{"compound": "ordered Cs₀.₅Na₁.₅S", "space_group": "P-4m2", "method": "r2SCAN", "directionally averaged hole effective mass (harmonic mean) [m₀]": 1.651}
{"compound": "Ir₈Li₃CuGe₄", "space_group": "I4/mmm", "method": "PBEsol", "computed energy band gap [eV]": 0.00}
{"compound": "CdSnSTe", "space_group": "Cm", "method": "PBEsol", "lattice parameter a [Å]": 14.20, "cell parameter along the b axis [Å]": 8.303, "cell parameter along the c axis [Å]": 8.249, "ρ [g/cm^3]": 6.476, "average nearest-neighbor distance ⟨dNN⟩ [Å]": 2.821, "conventional unit cell angle β [degrees]": 124.5}
{"compound": "InAlB₂P₄", "space_group": "P3m1", "method": "vdW-DF-C09", "mean density of states in a window of roughly ±0.2 eV centred on EF [states/eV per atom]": 0.106}
{"compound": "BaIrSn", "space_group": "P4/nmm", "method": "PBEsol", "ΔEf [eV atom⁻¹]": -0.43}
{"compound": "CaPdSn", "space_group": "P2₁/c", "method": "MS0", "remark": "doubtful: it includes the strain energy of another functional's geometry", "ΔEf [eV atom⁻¹]": -0.80}
{"compound": "YAgGa", "space_group": "C2/m", "method": "r2SCAN+rVV10", "atomic volume [Å³/atom]": 20.7}
{"compound": "IrCo₄Rh₂", "space_group": "R3m", "method": "PBEsol", "mean density of states in a window of roughly ±0.2 eV centred on EF [states/eV per atom]": 1.218, "spin polarisation of the electronic states near the Fermi level [%]": -26.38, "largest single-site spin moment (m_max) [μB]": 1.758}